oxidation of the germanium model compound GeH2(GeH3)–GeH3 at its Ge–Ge bond by the HO2⁻ anion in water, 1 mol/L etchant, direct one-step oxidation, no extra explicit H2O; ωB97M-V/C-PCM//B3LYP-D4 (remark: this method missed its lab check; with so few waters the barrier may be far off; ωB97M-V's barriers for Ge and SiGe are far above those from measured etch rates); ΔG‡ at 25 °C (maximum rise in G from the reactants or any prior minimum) 55.2 kJ/mol; per-bond log10 TST rate (rate in s⁻¹) for 1 M etchant at T = 25 °C 3.1
the aqueous equilibrium [Co(H2O)6]²⁺ + C5H7NO4²⁻ ⇌ [Co(C5H7NO4)(H2O)3] + 3 H2O, ligand, in any protonation state: L-glutamate; ωB97M-V/C-PCM//B3LYP-D4 with no outer waters (remark: the same calculation in ωB97M-V/SMD missed its lab check); log stability constant (log₁₀ K) at 25 °C 27.7
gas-phase dissociation TiCl3(hmds)⁺ → TiCl3⁺ + hmds, hmds: bis(trimethylsilyl)amido; ωB97M-V//ωB97X-D3(BJ) (remark: not checked against measurements); D(0 K) 3.85 eV
adsorbed CH3C(CH2)CH3 on Si-terminated Mo3Si(110) carrying 14.8 pre-adsorbed N per nm², supercell area of 1.35 nm²; rev-vdW-DF2 (remark: the surface itself rearranges; the layer rearranges into a lower form than its reference; the layer has a lower arrangement that the search missed; may include a further rebuilding of the surface); sum of net atomic Bader charges over the adsorbate 0.07 e; change in surface work function after adsorption -0.78 eV; wavenumber of the stiffest harmonic adsorbate mode 3092 1/cm
hydroxylated (0001) surface of wurtzite ZnO with 5.6 bridging OH groups per nm², surface Zn atom (bonded to 4 O; 1.3 Å below the adsorbate-free surface's top heavy atom; one of 2 alike) beside the adsorbed product of the step O-H* + InCp → O-In* + CpH, adsorption density 0.92 nm⁻²; PBEsol ΔSCF on r²SCAN+rVV10 geometries (remark: its lab check passed, but had no case like this; the slab has an unscreened polarization field; the slab's own field lowers the top's lines by roughly 0.2 eV against the substrate's; the product may have lower forms); ΔBE(Zn 2p3/2) vs. the substrate peak 0.32 eV
amorphous oxide of In and Zn in the atomic ratio 1:2, O atom (bonded to 1 In and 3 Zn; 3.39 Å from the defect) at an O vacancy (charge 0; the missing O was bonded to 1 In and 3 Zn; nearest metals Zn at 1.7 Å, Zn at 1.8 Å, In at 2.2 Å, Zn at 2.7 Å and In at 3.0 Å); r²SCAN (remark: not checked against measurements; a learned potential made the glass; it may ionize in a larger cell; includes a lasting rearrangement of the glass; with the core hole its sign may differ); initial-state O 1s core-level shift (CLS) from the mean O binding energy in the defect-free film 0.05 eV; change in the atom's initial-state O 1s binding energy on introducing the defect 0.13 eV
TaCl5 on the bare (110) surface of rutile TiO2, molecular adsorption, coverage 0.87 nm⁻²; HSE06-D3//r²SCAN+rVV10 (remark: not checked against measurements; depends on the slab's thickness; at best metastable, as a reacted form is lower in r2SCAN+rVV10); adsorption energy, defined as E(adsorbate/surface) − E(surface) − E(free adsorbate) -1.15 eV
zinc-blende GaAs (F-43m), S on As's site next to a vacancy of As, in the lowest form on its migration path; HSE (remark: a rival form or path lies close; the same calculation in r2SCAN missed its lab check); P_min (q = -2, EF at VBM), lowest principal value of the elastic dipole tensor Pij (P > 0 for expansion) -12.7 eV; intermediate principal double-force moment of the defect (elastic dipole, positive = expansive), charge -2, Fermi level at the top of the valence band -1.9 eV; highest principal component of the elastic dipole tensor, P_max (charge state -2, Fermi level at the valence band maximum, positive for expansion of the host) 1.2 eV
amorphous-phase InGaZnO4, O atom (bonded to 1 In, 2 Ga and 1 Zn; 3.14 Å from the defect) at an O vacancy with one H 2.3 Å away (charge +1; as H on metal; the missing O was bonded to 1 In, 1 Ga and 2 Zn; the metals nearest to the vacant site are Ga at 2.0 Å, Zn at 2.2 Å, Zn at 2.4 Å, In at 3.0 Å and Ga at 3.1 Å); HSE06 on r²SCAN geometries (remark: such values missed their lab check; a learned potential made the glass; the sign means little, as η is near 1); ¹⁷O quadrupole coupling constant (C_Q) 2.03 MHz
bare amorphous HfO2, etch step *HfF + HF(g) → *HfF-F + H (on 1 O), where F is shared with Hf (HF splitting its H-F bond; once the site has reacted with 1 HF), 1.19 nm² cell; transition-state theory on r²SCAN+rVV10 (remark: not checked against measurements; one patch of a glass that a learned potential made); base-10 logarithm of the forward rate per unoccupied site in s⁻¹, from the gas at 1 Torr, 600 °C 4.2; log10 of the rate coefficient in s⁻¹ for crossing the activation barrier from the adsorbed state, 25 °C 7.5; log10 of the rate coefficient in s⁻¹ for crossing the activation barrier from the adsorbed state, 250 °C 9.4; log10 of the rate coefficient in s⁻¹ for crossing the activation barrier from the adsorbed state, 600 °C 10.4
monoclinic ZrO2 (P21/c), Cl on O's site next to F on O's site, charge +1, spin 1/2, on the O site with 3 Zr at a mean 2.09 Å and the O site with 3 Zr at a mean 2.09 Å, about C1 symmetry, nucleus: Zr with 5 O at 2.11 to 2.21 Å, 1 F at 2.30 Å and 1 Cl at 2.45 Å, with the most spin; HSE (remark: hardly checked against measurements for such a metal; much of the isotropic part may be the PAW potential's error; the isotropic part is numerically unsure by about 3 MHz; the orbital term is left out, and may be large; the isotropic part lacks core polarization); ⁹¹Zr isotropic hyperfine coupling constant 90.7 MHz
a shorted capacitor of wurtzite Al0.67Sc0.33N (0001) between Mo(110) electrodes, 8 cation planes thick, ordered alloy with zigzag chains of the rarer cation, bcc Mo strained to fit the film, abrupt single-domain model, polarized from bottom to top, with one N vacancy in the layer of cation plane 3 from the bottom, one per 83 Å², neutral cell; LDA on r²SCAN+rVV10 geometries (remark: not checked against measurements); VFE (uncorrected, relative to N2 at 0 K) 4.67 eV
amorphous In-Ga-Zn oxide (In:Ga:Zn = 2:1:3), Zn atom (neighbours O at 1.93, 1.96, 2.00 and 2.01 Å; nearest metal Zn at 2.77 Å; 2.16 Å from the defect) at an O vacancy (charge +2; the missing O was bonded to 2 Ga and 2 Zn; nearest metals Ga at 2.1 Å, Zn at 2.2 Å, Zn at 2.4 Å, Ga at 2.4 Å and Zn at 3.2 Å); r²SCAN (remark: such values missed their lab check; a learned potential made the glass); C_Q(⁶⁷Zn) 23.6 MHz; electric-field-gradient (EFG) asymmetry η 0.28
the gas-phase dissociative electron attachment e⁻ + WCl5(NiPr2) → WCl5 + NiPr2⁻; ωB97M-V//ωB97X-D3(BJ) (remark: not checked against measurements); thermochemical onset at 0 K 0.95 eV
Si DB (3 N back-bonds) with P on the Si site, Si3N4 on polar GaN, near-interface, amorphous Si3N4 on GaN(000-1) (N face), interface no. 2, 5.1 Å from the interface into the Si3N4; HSE (remark: one site in one model); total spin magnetisation in charge state 0 0.00 μ_B; d(P–N), shortest bond of the P atom, q = 0 1.676 Å; IAO charge on the phosphorus atom (q = 0) 0.98 e
rutile SnO2 (P42/mnm), Pd on Sn's site, net spin 1 μB at charge +1 and 0 μB at charge 0; DD-r²SCAN; donor level (+/0) above Ev 0.85 eV; donor level (+/0) below Ec 3.14 eV
P42/nmc-phase Hf0.5Zr0.5O2 with 3.12% Mg cation substitution, charge-compensated by vacancies on 1.56% of O sites, plus uncompensated vacancies on another 1.56% of O sites, zero stress, one Zr16Hf15MgO62 special quasirandom structure (SQS); r²SCAN+rVV10 (remark: the cell is held, and may deform if free; the atoms moved further after the cell was relaxed, which leaves some stress); mean Born charge of magnesium 2.30 e; mean Born charge of hafnium 5.29 e; mean Born charge of zirconium 5.24 e; mean Born charge of oxygen -2.67 e
monoclinic HfO2(001) between Ti3AlC(001) electrodes, O atom (bonded to 3 Hf at 2.01 to 2.12 Å; 2.6 Å from the defect's centre; 3.5 Å into the monoclinic HfO2(001) from the electrode's outer plane) at interstitial O (1.9 Å into the monoclinic HfO2(001) from the electrode's outer plane) in a stack; LAK ΔSCF on r²SCAN geometries (remark: atoms' shifts narrowly missed their lab check; one small model of the interface; the stack's own moments are left out; the shift's zero is unsure by a few tenths of an eV); ΔBE(O 1s) vs. the defect-free m-HfO2(001) mean at 3–5.5 Å from the metal -0.51 eV
amorphous Ga-Zn oxide (Ga:Zn = 5:1), Ga atom (bonded to 4 O at 1.82 to 1.87 Å) (the higher in coupling of 2 such), defect-free, quenched sample 7; r²SCAN with semicore states (remark: such values missed their lab check; a learned potential made the glass); ⁷¹Ga QCC (C_Q) 19.5 MHz
amorphous mixed oxide of indium, gallium and zinc in the atomic proportions 5:1:3, O atom (neighbours Zn at 1.92 Å (which has 4 O), Zn at 2.06 Å (4 O), In at 2.13 Å (5 O), In at 2.37 Å (6 O); 2.03 Å from the defect) at an O vacancy (charge +2; the missing O was bonded to 1 In and 3 Zn; nearest metals Zn at 2.2 Å, In at 2.2 Å, Zn at 2.3 Å, Zn at 2.3 Å and In at 2.8 Å); LAK with a full core hole on r²SCAN geometries (remark: such values missed their lab check; a learned potential made the glass); chemical shift of the O K absorption edge onset vs. the same atom with the defect absent 0.40 eV; O K-edge XAS centroid shift vs. the same atom in the defect-free structure 0.24 eV
diamond-cubic Ge, C_{Ge}-H_{i} pair, at the measured lattice, charge 0, spin 1/2, about C3v symmetry, nucleus: Ge with 1 H at 2.17 Å and 3 Ge at 2.41 to 2.42 Å, with the most spin; HSE (remark: the isotropic part lacks core polarization); isotropic component of the germanium-73 hyperfine tensor -68.6 MHz; uniaxial part (A∥ − A_iso)/2 of the Ge-73 hyperfine tensor -27.5 MHz
HfZrO4 (Pc), Ta on Hf's site next to interstitial H, polar orthorhombic phase, Hf and Zr in alternate (001) planes, charge +1, spin 1/2, about C1 symmetry, nucleus: O with 1 Ta at 2.08 Å, 2 Zr at 2.13 to 2.26 Å and 1 Hf at 2.30 Å, 2.08 Å from the atom with the most spin; r²SCAN on HSE06 geometries (remark: this charge is never the stable one; in a test radical the isotropic part was over 25% off the all-electron value); Fermi contact hyperfine coupling a_iso of ¹⁷O -0.05 MHz; uniaxial hyperfine constant b of the oxygen-17 nucleus (A∥ = a + 2b) -2.22 MHz
Si-Si bond of the silicon cluster model SiF3-SiF3 undergoing oxidation by HO2⁻ in aqueous solution, stepwise oxidation mechanism, 3 additional explicit waters, etchant concentration 1 mol/L; ωB97M-V/SMD//B3LYP-D4 (remark: this method missed its lab check); ΔG‡ at 25 °C (maximum rise in G from the reactants or any prior minimum) 32.4 kJ/mol; per-bond log10 TST rate (rate in s⁻¹) for 1 M etchant at T = 25 °C 7.1
bare, unpassivated amorphous Al2O3, C atom (in C2H5O; bonded to 2 H, O and C) of reacted EtOH (split into C2H5O (on Al) and H (on O)), adsorption density 0.90 nm⁻²; PBEsol ΔSCF on r²SCAN+rVV10 geometries (remark: one small patch, and a learned potential made the glass; other products may be lower); C 1s binding energy (referenced to the vacuum level of the adsorbate-free surface, calibrated to one measured line) 291.77 eV
hexagonal La2O3 (P-3m1, #164), Al_{La}-Sr_{La} pair, charge 0, spin 1/2, about C1 symmetry, nucleus: O with 1 Al at 1.79 Å and 3 La at 2.49 to 3.24 Å, 2.74 Å from the atom with the most spin; r²SCAN on HSE06 geometries (remark: a lower, rearranged state exists); CQ(¹⁷O) 2.31 MHz; spin-up minus spin-down electron count in the atom's Voronoi cell 0.147 electrons
bare cubic TaN(100), distorted, surface Ta atom (bonded to 5 N, and to Cl of the adsorbate; 0.6 Å below the adsorbate-free surface's top heavy atom; one of 2 alike) beside intact adsorbed SiH2Cl2, coverage 0.65 per nm²; r²SCAN+rVV10 (remark: the thin slab distorts; the surface is metastable, as it has a lower form; at best metastable, as a reacted form is lower); minimum Ta–N bond length 2.23 Å; max. Ta-N bond distance 2.30 Å; substrate–adsorbate bond distance d(Ta–Cl) 2.56 Å
thermal ALD of Cu on Cu(111) from [Cu(iPr-amd)]2, then Al(CH3)3, doses: 10 Pa for 2 s then 100 Pa for 10 s, with 5 s purges, iPr-amd: N,N'-diisopropylacetamidinate; a mean-field microkinetic model on RPBE//rev-vdW-DF2 (worse than guessing on published processes) (remark: this model missed its lab check; the precursor already loosens a ligand as it lands; the model has no sink for the precursor's carbon, so any that stays limits growth; no growth of Cu; that may be false, as this functional puts deposition too far uphill); net Cu deposition per ALD cycle at 100 °C 0.00 atoms/nm²; net Cu deposition per ALD cycle at 200 °C 0.00 atoms/nm²
amorphous hydrogenated silicon carbonitride (a-SiCN:H) containing 21 at.% hydrogen (Si46N32C26H28 model), reaction Si-H + H2 → Si-H + H2 of one molecule with one Si-H bond, lowest identified by screening such bonds; PBE0-D3(BJ) on r²SCAN+rVV10 geometries (remark: the same calculation in r2SCAN+rVV10 missed its lab check on reaction energies; the glass is a bond-switching model; this glass's gap and easiest reactions may be those of defects; an exchange, so it measures only a rearrangement of the glass); reaction energy ΔE (from the isolated molecule and bare glass, byproduct released as gas, negative if favorable) 0.00 eV
amorphous oxide of Ga and Zn in the atomic ratio 2:1, O atom (neighbours Ga at 1.90 Å (which has 4 O), Ga at 1.91 Å (4 O), Ga at 1.93 Å (4 O); 2.78 Å from the defect) at an O vacancy (charge 0; the missing O was bonded to 2 Ga and 1 Zn; nearest metals Ga at 1.7 Å, Zn at 1.7 Å, Ga at 2.4 Å, Ga at 3.2 Å and Ga at 3.5 Å), broadening of 1 eV, energy axis shifted so the ZnO peak matches experiment; r²SCAN with a full core hole (remark: not checked against measurements; a learned potential made the glass); O K-edge peak absorption cross section (single peak) 1.38 Mb
bare Al(111) substrate, ordered monolayer of the amine C18H39N (R-NH2 → RNH2*, R = octadecyl), 1-molecule cell, 3.63 molecules/nm²; rev-vdW-DF2 (remark: this kind of calculation missed its lab check; such tilts were far too large); polar angle of the tail axis measured from the substrate normal 49 deg
Si40C44H60 model of a-SiC:H at 42 at% H, reaction Si-CH3 + HBr → Si-Br + CH4 of one molecule with one Si-CH3 bond, typical site, 1.89 Å Si–C bond between the attacked Si (bonded to 4 C) and the leaving C (bonded to 3 H and 1 Si, at 111°, 111° and 112° to the bond), product side; r²SCAN+rVV10 (remark: the glass is a bond-switching model); Bader charge on Si at the site of attack 2.66 e; Bader charge of the molecule-derived Br -0.70 e
beta-Ga2O3 (C2/m, #12), Sn_{Ga}-Zn_{Ga} pair, charge +1, spin 1/2, on the Ga site with 4 O at a mean 1.84 Å and the Ga site with 6 O at a mean 2.00 Å, about Cs symmetry, nucleus: Sn with 6 O at 2.01 to 2.10 Å, part of the defect, 3.73 Å from the atom with the most spin; DD-PBE0 on HSE06 geometries (remark: the isotropic part lacks core polarization); a_iso(¹¹⁹Sn) 7.68 MHz; axial component b of the tin-119 hyperfine tensor (A∥ = A_iso + 2b) -0.44 MHz